{"formula": "diffusion of H along the (101̄1)[12̄10] symmetric tilt GB in hcp Ru", "xc": "r²SCAN", "remark": "this method missed its lab check", "H_i migration barrier, [12̄10] direction [eV]": 0.38, "H_i migration barrier, [101̄2̄] direction [eV]": 0.68}